When orthorhombic ThSbTe (space group Immm) (wavelength: 633, thickness: 10) is calculated with PBE, for the best-conducting or the mean polarisation, the energy ħω_pl of the lowest plasma resonance (highest-conductivity or mean polarisation) is 1.48 eV.
We ran PBEsol, for the best-conducting or the mean polarisation on trigonal Sc<sub>2</sub>SF<sub>2</sub> (space group P-3m1) (wavelength: 633, thickness: 10) and found that its energy ħω_pl of the lowest plasma resonance (highest-conductivity or mean polarisation) is 3.13 eV.
We ran r²SCAN, for the best-conducting or the mean polarisation on hexagonal Ga<sub>2</sub>Mg<sub>6</sub>Ge (space group P-62m) and found that its energy ħω_pl of the lowest plasma resonance (highest-conductivity or mean polarisation) is 13.18 eV.
We ran r²SCAN, for the best-conducting or the mean polarisation on tetragonal CdMg<sub>2</sub>Ca<sub>2</sub> (space group I4/mmm) and found that its energy ħω_pl of the lowest plasma resonance (highest-conductivity or mean polarisation) is 9.72 eV.
We ran r²SCAN, for the best-conducting or the mean polarisation on rhombohedral PdNb<sub>9</sub> (space group R-3m) (wavelength: 633, thickness: 10) (remark: above a zero of ε1 at 4.12 eV that is too damped to count) and found that its energy ħω_pl of the lowest plasma resonance (highest-conductivity or mean polarisation) is 11.20 eV.
When Na3BaNiGe (space group P4/nmm) is calculated with r²SCAN, for the best-conducting or the mean polarisation, the energy ħω_pl of the lowest plasma resonance (highest-conductivity or mean polarisation) is 4.45 eV.
When cubic Be<sub>15</sub>Cu<sub>8</sub>Hf<sub>6</sub> (space group Fm-3m) is calculated with r²SCAN, for the best-conducting or the mean polarisation (remark: above a zero of ε1 at 1.04 eV that is too damped to count), the energy ħω_pl of the lowest plasma resonance (highest-conductivity or mean polarisation) is 19.28 eV.
We ran r²SCAN+rVV10, for the best-conducting or the mean polarisation on orthorhombic Ac<sub>2</sub>CaTe<sub>3</sub> (space group Immm) and found that its energy ħω_pl of the lowest plasma resonance (highest-conductivity or mean polarisation) is 1.77 eV.
We ran r²SCAN, for the best-conducting or the mean polarisation on orthorhombic AgS<sub>2</sub> (space group Pnnm) and found that its energy ħω_pl of the lowest plasma resonance (highest-conductivity or mean polarisation) is 2.18 eV.
We ran r²SCAN+rVV10, for the best-conducting or the mean polarisation on hexagonal CuScGe (space group P-62m) and found that its energy ħω_pl of the lowest plasma resonance (highest-conductivity or mean polarisation) is 16.15 eV.
When orthorhombic Ga<sub>8</sub>Ca<sub>3</sub> (space group Immm) is calculated with r²SCAN, for the best-conducting or the mean polarisation, the energy ħω_pl of the lowest plasma resonance (highest-conductivity or mean polarisation) is 13.30 eV.
We ran r²SCAN, for the best-conducting or the mean polarisation on cubic In<sub>3</sub>Lu (space group Pm-3m) and found that its energy ħω_pl of the lowest plasma resonance (highest-conductivity or mean polarisation) is 12.35 eV.
We ran r²SCAN, for the best-conducting or the mean polarisation on orthorhombic Y<sub>3</sub>CSb (space group Cmcm) (wavelength: 633, thickness: 10) and found that its energy ħω_pl of the lowest plasma resonance (highest-conductivity or mean polarisation) is 14.98 eV.
We ran r²SCAN, for the best-conducting or the mean polarisation on hexagonal MoCaB<sub>4</sub> (space group P6/mmm) and found that its energy ħω_pl of the lowest plasma resonance (highest-conductivity or mean polarisation) is 6.00 eV.
We ran PBEsol, for the best-conducting or the mean polarisation on SrIn4 (space group I4/mmm) (wavelength: 300, thickness: 10) and found that its energy ħω_pl of the lowest plasma resonance (highest-conductivity or mean polarisation) is 10.58 eV.
We ran PBE, for the best-conducting or the mean polarisation on trigonal CuRu<sub>2</sub>Zr<sub>2</sub>Sc (space group P-3m1) (wavelength: 633, thickness: 10) and found that its energy ħω_pl of the lowest plasma resonance (highest-conductivity or mean polarisation) is 12.47 eV.
When BaMg2NiH8 (space group P-3m1) (wavelength: 633, thickness: 10) is calculated with PBEsol, for the best-conducting or the mean polarisation, the energy ħω_pl of the lowest plasma resonance (highest-conductivity or mean polarisation) is 1.82 eV.
We ran r²SCAN+rVV10, for the best-conducting or the mean polarisation on YBF (space group Cmcm) and found that its energy ħω_pl of the lowest plasma resonance (highest-conductivity or mean polarisation) is 2.39 eV.
When monoclinic In<sub>3</sub>Sr<sub>4</sub>Ge<sub>4</sub> (space group C2/m) is calculated with r²SCAN, for the best-conducting or the mean polarisation (remark: above a zero of ε1 at 0.64 eV that is too damped to count), the energy ħω_pl of the lowest plasma resonance (highest-conductivity or mean polarisation) is 12.07 eV.
When hexagonal Al<sub>4</sub>Ru<sub>2</sub>Th<sub>3</sub> (space group P-6) is calculated with r²SCAN, for the best-conducting or the mean polarisation, the energy ħω_pl of the lowest plasma resonance (highest-conductivity or mean polarisation) is 14.61 eV.
We ran r²SCAN, for the best-conducting or the mean polarisation on NaLi2Au (space group Fm-3m) and found that its energy ħω_pl of the lowest plasma resonance (highest-conductivity or mean polarisation) is 3.72 eV.
We ran r²SCAN, for the best-conducting or the mean polarisation on Mg2Ga2Al (space group I4/mmm) and found that its energy ħω_pl of the lowest plasma resonance (highest-conductivity or mean polarisation) is 13.51 eV.
When orthorhombic Cu<sub>4</sub>LiAs (space group Cmcm) is calculated with r²SCAN+rVV10, for the best-conducting or the mean polarisation, the energy ħω_pl of the lowest plasma resonance (highest-conductivity or mean polarisation) is 16.26 eV.
We ran r²SCAN, for the best-conducting or the mean polarisation on orthorhombic Zr<sub>3</sub>CTe (space group Cmcm) and found that its energy ħω_pl of the lowest plasma resonance (highest-conductivity or mean polarisation) is 18.22 eV.
When tetragonal Al<sub>2</sub>Ga (space group I4/mmm) is calculated with r²SCAN, for the best-conducting or the mean polarisation, the energy ħω_pl of the lowest plasma resonance (highest-conductivity or mean polarisation) is 15.12 eV.
When rhombohedral In<sub>7</sub>Nb<sub>2</sub>C (space group R-3m) is calculated with r²SCAN, for the best-conducting or the mean polarisation, the energy ħω_pl of the lowest plasma resonance (highest-conductivity or mean polarisation) is 13.15 eV.
We ran r²SCAN, for the best-conducting or the mean polarisation on Li2Mg2In (space group R-3m) (remark: above a zero of ε1 at 0.97 eV that is too damped to count) and found that its energy ħω_pl of the lowest plasma resonance (highest-conductivity or mean polarisation) is 10.93 eV.
We ran r²SCAN+rVV10, for the best-conducting or the mean polarisation on β-PbLi and found that its energy ħω_pl of the lowest plasma resonance (highest-conductivity or mean polarisation) is 12.82 eV.
We ran PBEsol, for the best-conducting or the mean polarisation on YPd2In (space group Fm-3m) (wavelength: 633, thickness: 10) and found that its energy ħω_pl of the lowest plasma resonance (highest-conductivity or mean polarisation) is 11.70 eV.
We ran r²SCAN, for the best-conducting or the mean polarisation on SrLaCu2O6 (space group Fm-3m) (wavelength: 633, thickness: 10) and found that its energy ħω_pl of the lowest plasma resonance (highest-conductivity or mean polarisation) is 3.75 eV.
When tetragonal InMg<sub>2</sub>Ca<sub>2</sub> (space group I4/mmm) is calculated with r²SCAN, for the best-conducting or the mean polarisation, the energy ħω_pl of the lowest plasma resonance (highest-conductivity or mean polarisation) is 10.45 eV.
When orthorhombic Bi<sub>7</sub>PdNa<sub>8</sub>Sb<sub>2</sub> (space group Pmma) (wavelength: 633, thickness: 10) is calculated with r²SCAN+rVV10, for the best-conducting or the mean polarisation, the energy ħω_pl of the lowest plasma resonance (highest-conductivity or mean polarisation) is 3.67 eV.